Computed values

[ωB97M-V//r2SCAN+rVV10] amorphous SiO2 with 4.1 OH per nm², reaction O-H* + Hf(MeCp)2Me(OMe) → O-Hf(MeCp)2(OMe)* + CH4 (Hf(MeCp)2Me(OMe) = methoxo(methyl)bis(methylcyclopentadienyl)hafnium) at a full inhibitor layer of butylphosphonic acid (bound by BuPO3H2 + OH* → PC4H10O3* + H2O; 3.4 per nm²), 1.45 nm² cell (remark: not checked against measurements; from a constrained structure, not a true saddle; one patch of a glass that a learned potential made; the slab has a lower form): transition-state energy (relative to the separated reactants) = 3.43 eV, activation barrier (from the adsorbed state) = 4.59 eV, shift of the transition-state energy by the inhibitor (inhibited less uninhibited surface, each at its best site) = 4.04 eV
[optB88-vdW//r2SCAN+rVV10] clean (111) facet of Cu, reaction HfCl4 → HfCl3* + Cl* at a full inhibitor layer of 1,2,4-triazole (bound by triazole → C2H2N3* + ½ H2; 5.4 per nm²), less one molecule per cell,, surface cell area 1.48 nm² (remark: not checked against measurements; the inhibitors move aside, over an unknown barrier): transition-state energy (relative to the separated reactants) = -1.52 eV, activation barrier (from the adsorbed state) = 0.17 eV, shift of the transition-state energy by the inhibitor (inhibited less uninhibited surface, each at its best site) = -0.82 eV, reaction energy (from the separated reactants to the adsorbed products) = -1.60 eV
[HSE06-D3(BJ)//r2SCAN+rVV10] 4H-SiC(0001), with one H on each top Si atom, reaction Si-H* + MoOCl4 → Si-MoOCl3* + HCl, 0.98 nm² cell (remark: r2SCAN+rVV10 missed its lab check on barriers; a lower path may exist; a spin crossing wasn't calculated; on the hexagonally stacked one of this polytype's two terraces): transition-state energy (relative to the separated reactants) = 1.96 eV
[optB88-vdW//r2SCAN+rVV10] a-HfO2 slab with 6.7 surface OH per nm², reaction [C4H9S]* + Hf(MeCp)2Me(OMe) → Me* + [C4H9S]Hf(MeCp)2(OMe) (Hf(MeCp)2Me(OMe) = methoxo(methyl)bis(methylcyclopentadienyl)hafnium) at a full inhibitor layer of butanethiol (bound by BuSH + OH* → C4H9S* + H2O; 3.3 per nm²), surface cell area 1.19 nm² (remark: not checked against measurements; one patch of a glass that a learned potential made): transition-state energy (relative to the separated reactants) = 0.37 eV, activation barrier (from the adsorbed state) = 1.70 eV, reaction energy (from the separated reactants to the adsorbed products) = -0.01 eV, reaction energy (from the separated reactants to the separated products) = 0.79 eV
[HSE06-D3(BJ)//r2SCAN+rVV10] NH2/NH-terminated amorphous Si3N4 (4.3 NH2/nm², 4.3 NH/nm²), reaction Ru(dmbd)(CO)3 → RuC9H10O3(NH2)* (in which the surface's Si-N bond parts, with what it took from the surface in brackets; Ru(dmbd)(CO)3 = tricarbonyl(2,3-dimethylbutadiene)ruthenium) at a full inhibitor layer of butanal (bound by butanal → C4H8O*; 0.9 per nm²), surface cell area 1.16 nm² (remark: not checked against measurements; its edge-sharing tetrahedra may be unusually reactive; one patch of a glass that a learned potential made; the slab has a lower form): transition-state energy (relative to the separated reactants) = 0.50 eV, activation barrier (from the adsorbed state) = 1.37 eV, shift of the transition-state energy by the inhibitor (inhibited less uninhibited surface, each at its best site) = -0.40 eV, reaction energy (from the separated reactants to the adsorbed products) = -0.03 eV
[optB88-vdW//r2SCAN+rVV10] clean (110) facet of W, reaction [C2H3O2]* + Hf(NMe2)4 → NMe2* + [C2H3O2]Hf(NMe2)3* (Hf(NMe2)4 = tetrakis(dimethylamido)hafnium) at a full inhibitor layer of acetic acid (bound by AcOH → C2H3O2* + ½ H2; 7.4 per nm²), surface cell area 1.48 nm² (remark: not checked against measurements; from a constrained structure, not a true saddle): transition-state energy (relative to the separated reactants) = 6.83 eV, activation barrier (from the adsorbed state) = 7.61 eV
[rev-vdW-DF2//r2SCAN+rVV10] clean (0001) facet of Co, reaction Ru(EtCp)2 → Ru(EtCp)* + EtCp* (Ru(EtCp)2 = bis(ethylcyclopentadienyl)ruthenium) at a full inhibitor layer of 3-hexyne (bound by hexyne → C6H9* + ½ H2; 3.4 per nm²), surface cell area 1.47 nm² (remark: not checked against measurements; a surface atom is drawn up, over an unknown barrier; from a constrained structure, not a true saddle): transition-state energy (relative to the separated reactants) = 5.44 eV, activation barrier (from the adsorbed state) = 6.08 eV, shift of the transition-state energy by the inhibitor (inhibited less uninhibited surface, each at its best site) = 5.83 eV
[r2SCAN+rVV10] clean (111) facet of Pt, reaction [C6H15O3Si]* + Ru(tmm)(CO)3 → [C6H15O3Si]Ru(tmm)(CO)2* + CO (Ru(tmm)(CO)3 = tricarbonyl(trimethylenemethane)ruthenium) at a full inhibitor layer of trimethoxy(propyl)silane (bound by Si(nPr)(OMe)3 → SiC6H15O3* + ½ H2; 1.8 per nm²), surface cell area 1.67 nm² (remark: not checked against measurements; an unconfirmed saddle): transition-state energy (relative to the separated reactants) = 1.28 eV, activation barrier (from the adsorbed state) = 1.87 eV
[HSE06-D3(BJ)//r2SCAN+rVV10] amorphous Al2O3 with 7.2 OH per nm², reaction O-H* + Hf(NMe2)4 → O-Hf(NMe2)3* + HNMe2 (Hf(NMe2)4 = tetrakis(dimethylamido)hafnium) at a full inhibitor layer of ethanol (bound by EtOH + OH* → C2H5O* + H2O; 5.4 per nm²), less one molecule per cell,, 1.11 nm² cell (remark: not checked against measurements; from a constrained structure, not a true saddle; one patch of a glass that a learned potential made; the slab has a lower form): transition-state energy (relative to the separated reactants) = 0.67 eV, activation barrier (from the adsorbed state) = 1.61 eV
[r2SCAN+rVV10] bare Ru(0001), reaction [C4H9S]* + CoCp(CO)2 → [C4H9S]Co(C5H5)(CO)* + CO (CoCp(CO)2 = dicarbonyl(cyclopentadienyl)cobalt) at a full inhibitor layer of butanethiol (bound by BuSH → C4H9S* + ½ H2; 5.7 per nm²), less one molecule per cell,, 1.57 nm² cell (remark: not checked against measurements; from a constrained structure, not a true saddle; the top may be a constrained point on the way into the layer): transition-state energy (relative to the separated reactants) = 0.40 eV
[rev-vdW-DF2//r2SCAN+rVV10] clean TiN(100), reaction MoO2Cl2 → MoO2Cl* + Cl* at a full inhibitor layer of butylamine (bound by BuNH2 → C4H10N* + ½ H2; 5.6 per nm²), surface cell area 1.78 nm² (remark: not checked against measurements; from a constrained structure, not a true saddle; the inhibitors move aside, over an unknown barrier; the top may be a constrained point on the way into the layer): transition-state energy (relative to the separated reactants) = 0.15 eV, shift of the transition-state energy by the inhibitor (inhibited less uninhibited surface, each at its best site) = 3.40 eV
[PBE0-D3(BJ) on r2SCAN+rVV10 geometries] MgSiO3 with an amorphous structure, reaction Mg-O + HF → Mg-F + H-O of one molecule with one Mg-O bond, at one 3.05 Å bond picked as typical, with the attacked Mg bonded to 5 O, and the leaving O to 2 Si at angles of 77° and 149° to the bond (remark: barely checked against measurements; a learned potential made the glass; other bonds change too; probably about 0.2 eV too low, to judge by coupled cluster on molecules; the search is unsure in glasses with a metal; the attacked bond doesn't fully break; counted from a lower form of the glass): transition-state energy (relative to the free gas and the empty glass) = 0.63 eV
[rev-vdW-DF2 on r2SCAN+rVV10 geometries] amorphous SiBCN with 8 at.% H (Si28B24N54C8H10 model), reaction B-C + H2O → B-OH + H-C of one molecule with one B-C bond, for a single 1.59 Å bond selected for its low transition-state energy, attacked B coordinated by 2 N and 1 C, leaving C by 3 B and 1 Si at 99°, 116° and 126° to that bond (remark: barely checked against measurements; the glass is a bond-switching model; this glass's gap and easiest reactions may be those of defects; probably about 0.2 eV too low, to judge by coupled cluster on molecules): transition-state energy (relative to the free gas and the empty glass) = -0.04 eV, activation barrier (from the molecule's lowest state beside the bond) = 1.01 eV
[r2SCAN+rVV10] amorphous silicon nitride with 20 at.% incorporated H (SiN:H, simulated as Si44N62H26), reaction Si-N + H2O → Si-OH + H-N of one molecule with one Si-N bond, one reaction site selected for a low transition state, bond length 1.74 Å, 4 N on the attacked Si, 1 H and 2 Si on the leaving N, angles to that bond at N of 115° and 124° (remark: barely checked against measurements; the glass is a bond-switching model; probably about 0.2 eV too low, to judge by coupled cluster on molecules; the attacked bond doesn't fully break): transition-state energy (relative to the free gas and the empty glass) = 0.12 eV
[rev-vdW-DF2//r2SCAN+rVV10] clean (110) facet of Mo, reaction Mo(cht)(CO)3 → Mo(cht)(CO)2* + CO* (Mo(cht)(CO)3 = tricarbonyl(cycloheptatriene)molybdenum) at a full inhibitor layer of bis(dimethylamino)dimethylsilane (bound by SiMe2(NMe2)2 → SiC6H17N2* + ½ H2; 2.0 per nm²), surface cell area 1.54 nm² (remark: not checked against measurements; the inhibitors move aside, over an unknown barrier; the top may be a constrained point on the way into the layer): transition-state energy (relative to the separated reactants) = 0.57 eV, shift of the transition-state energy by the inhibitor (inhibited less uninhibited surface, each at its best site) = 5.51 eV
[optB88-vdW//r2SCAN+rVV10] wurtzite CoO(0001) with 5.7 bridging OH per nm² (a model of native cobalt oxide), reaction O-H* + Hf(NMe2)4 → O-Hf(NMe2)3* + HNMe2 (Hf(NMe2)4 = tetrakis(dimethylamido)hafnium) at a full inhibitor layer of aniline (bound by aniline + OH* → C6H6N* + H2O; 3.6 per nm²), less one molecule per cell,, surface cell area 1.40 nm² (remark: not checked against measurements; the reference layer relaxed to a lower form; this method nearly closes the oxide's gap): transition-state energy (relative to the separated reactants) = -0.34 eV, activation barrier (from the adsorbed state) = 0.89 eV